Simulation summary

| formula | space group | system | method | remark | formation energy [eV] |
|---|---|---|---|---|---|
| CdZn5SeTe5 | P3m1 | neutral interstitial Cu atom (Cu_i), 36-atom cell, from the pure elements | DFT (PBEsol) | - | 2.2 |
| Mo3VS6Se2 | P3m1 | neutral vacant S site (Va_S) (site 3 of 6), 36-atom cell, from the pure elements | HSE06+D3(BJ) | doubtful: it includes the strain energy of another functional's geometry | 3.9 |